DFT results

| Crystal | Space group | Case | Theory | Remark | Result |
|---|---|---|---|---|---|
| 4H-SiC(000-1)–H (one H per topmost C) after Cl substitution at 12.2 sites per nm² | - | 0.98 nm² supercell | HSE06//r²SCAN+rVV10 | a rebuilt layer, which a real surface needn't reach; on the hexagonally stacked one of this polytype's two terraces; r2SCAN+rVV10 missed its lab check on level shifts | E$_{vac}$(modified) − E$_{vac}$(unmodified), each relative to the potential deep in the slab 2.85 eV |
| Co at the CSL interface of Ir(111) with two graphene layers | - | 1 solute per 0.83 nm², 13:16 surface-cell coincidence, twist 13.9°, graphene strain -0.5% and -0.5% | r²SCAN+rVV10 | the same calculation in r2SCAN missed its lab check; an idealized interface, with no sites tried inside the graphene | Rice-Wang change in cleavage work per impurity atom (negative when embrittling), impurity left on the Ir side of the cleaved interface 0.00 eV; work of separation with solute minus that without, per area (solute on the Ir side of the fracture) 0.00 J m-2 |
| amorphous mixed oxide of indium, gallium and zinc in the atomic proportions 1:4:1 | - | O atom (bonded to 3 Ga; 3.19 Å from the defect) at an O vacancy (charge 0; the missing O was bonded to 1 In, 2 Ga and 1 Zn; nearest metals Ga at 1.5 Å, Zn at 1.8 Å, In at 2.3 Å, Ga at 2.8 Å and Zn at 3.1 Å) | r²SCAN | not checked against measurements; a learned potential made the glass; with the core hole its sign may differ | initial-state O 1s core-level binding energy shift relative to the O average in the defect-free film 0.41 eV; O 1s binding energy shift in the initial-state approximation, relative to the same atom without the defect 0.07 eV |
| WF6 adsorbed on hydroxylated α-Al2O3(0001), with 5.1 terminal OH and 5.1 bridging OH per nm² | - | coverage 0.73 per nm², intact | ωB97M-V//r²SCAN+rVV10 | not checked against measurements; at best metastable, as a reacted form is lower in r2SCAN+rVV10 | adsorption energy (negative if bound) -1.07 eV |
| clean (-111) face of ZrO$_2$ in the monoclinic phase | - | N atom (bonded to H, C and Si, and to Zr of the surface) of intact adsorbed SiH2(NHtBu)2, surface concentration Γ = 0.75 nm⁻² | r²SCAN ΔSCF on r²SCAN+rVV10 geometries | not checked against measurements | core-level N 1s binding-energy shift (relative to N bonded to H, C and Si in gaseous SiH2(NHtBu)2) -0.01 eV; initial-state part of the N 1s shift (relative to N bonded to H, C and Si in gaseous SiH2(NHtBu)2) 1.42 eV; final-state (screening) part of the N 1s shift (relative to N bonded to H, C and Si in gaseous SiH2(NHtBu)2) -1.43 eV |
| adsorbed CHCCHCHC on Pt(111) | - | - | optB88-vdW//rev-vdW-DF2 | the same calculation in rev-vdW-DF2 missed its lab check | E$_f$ (vs. CH$_4$(g), H$_2$(g)) 5.45 eV |
| second transition structure along the aqueous reaction pathway for F⁻-mediated In–N scission in InN modeled as an In(NH$_2$)$_2$(NH$_3$)-NHIn(NH$_2$)$_2$(NH$_3$) cluster | - | 3 further explicit waters, etchant at 1 mol/L, a path on which the metal first binds the new group; at this point: In-N breaks | ωB97M-V/SMD//B3LYP-D4 | - | In-N Wiberg bond order (bond to the leaving group) 0.13; IAO atomic charge at the In centre 1.42 e; intrinsic atomic orbital (IAO) charge of the departing nitrogen -1.04 e |
| substitutional hydrogen on an oxygen site, H_O, in amorphous indium tungsten zinc oxide (In:W:Zn = 3:1:2) | - | defect charge 0, H bridging two Zn at 1.67 and 1.76 Å, H to nearest O 2.68 Å | r²SCAN | a learned potential made the glass | Bader charge of H -0.45 e |
| ferroelectric LiNbO3 | R3c | Au on Li's site | HSE | a further charge may be stable | upper limit of the stable charge-state range 4 e; lower limit of the stable charge states 0.00 e |
| the reaction Ru(tmm)(CO)3* → Ru(CH2C(CH)CH2)(CO)3* + H* on Al-terminated RuAl(100) precovered with 3.1 CH3CH(CH2)CH3 per nm² | - | 1.61 nm² cell, tmm: trimethylenemethane | harmonic transition-state theory on r²SCAN+rVV10//rev-vdW-DF2 | the same calculation in rev-vdW-DF2 missed its lab check on clean surfaces' barriers; may be too fast, as any rise to the separated fragments isn't counted | 200 °C forward rate constant, log10(k/s⁻¹) -2.7; 300 °C forward rate constant, log10(k/s⁻¹) -0.1; 400 °C forward rate constant, log10(k/s⁻¹) 1.8; decadic logarithm of the reactive sticking coefficient at 300 °C in the absence of blocking by the layer -9.1 |
| Ni | Fm-3m | unsupported 1.2-nm-thick nanosheet with (111) faces, made, 6-monolayer film, J ∥ [1-21], 300 K | GGA-PBEsol | not checked against measurements | conductance per unit width in the ballistic limit 24.2 G₀/nm; Sharvin conductance per unit cross section G$_{Sh}$/A 1.56 ×10¹⁵ S/m²; ballistic conductance per area normalized to the bulk value 0.824; electrical conductivity normalized to the bulk value for the same constant relaxation time 0.837; majority-spin fraction of the ballistic conductance 32 % |
| Ir | Fm-3m | triangular 6-atom Ir islands on the (111) surface, unreconstructed, one layer high on the crystal's own sites, 6×6 cell, one bounded by A steps (square microfacets) and one by B steps (triangular microfacets) | GGA-PBEsol | not checked against measurements; includes the corners and the periodic images | E(A-step island) − E(B-step island) 487 meV; energy difference between A-step and B-step islands (E$_A$ − E_B) per atomic spacing of perimeter 46.8 meV |
| WCl$_5$ on amorphous HfO$_2$ (6.7 F per nm²) | - | not dissociated, surface concentration 0.84E14 cm-2 | RPBE-D3//r²SCAN+rVV10 | not checked against measurements; one small patch, and a learned potential made the glass; the surface is metastable, as it has a lower form; a bond of the surface opens | adsorption energy (negative if bound) -1.22 eV |
| AbC AbC stacking configuration of the parallel CdCl$_2$-on-HfSe$_2$ bilayer | - | atomic planes listed from the bottom, A/B/C for anions, layers strained to share one in-plane unit cell | r²SCAN+rVV10 | not checked against measurements | calculated energy band gap 1.0 eV |
| SiH2Cl2 adsorbed on Si-terminated PtSi(011) (axes b < a < c) precovered with 17.7 Pt per nm² | - | 1.58 nm² cell | r²SCAN+rVV10//rev-vdW-DF2 | the same calculation in rev-vdW-DF2 missed its lab check on clean surfaces; an adsorbed state may be short-lived; it may split as it lands; it binds differently on the clean surface | coverage-induced change in adsorption energy from the clean surface (positive if weaker) -0.42 eV |
| scission of surface-bound HCOOH into surface-bound HCO and OH on Ru(10-15) predosed with O to 8.9 atoms/nm² | - | supercell area of 1.35 nm² | harmonic transition-state theory on rev-vdW-DF2 | this method missed its lab check on clean surfaces' barriers; the barrier may be too high, as the path starts above the reactants' lowest state; the layer rearranges into a higher form than its reference, and a lower one may exist; the search may have missed a lower arrangement of the layer | 200 °C forward rate constant, log10(k/s⁻¹) -0.4; 300 °C forward rate constant, log10(k/s⁻¹) 1.9; 400 °C forward rate constant, log10(k/s⁻¹) 3.5 |